Calculated properties

Cu [Fm-3m], solute Ge on the (111) surface, unreconstructed, with the B step (close-packed, with a triangular microfacet), on the vicinal (332) surface with terraces 11.7 Å wide, one Ge per 7.6 Å of step, with Ge in place of a top-layer Cu atom in the terrace's middle by PBEsol => z − z(unrelaxed terrace) 0.14 Å, closest Ge-Cu contact 2.51 Å